r2SCAN meta-GGA run on CdCuRb4SbSn [Pmma], temperature: 300 finished: lattice thermal conductivity along the c axis at room temperature (BTE, r2SCAN) = 0.31 W/(m K)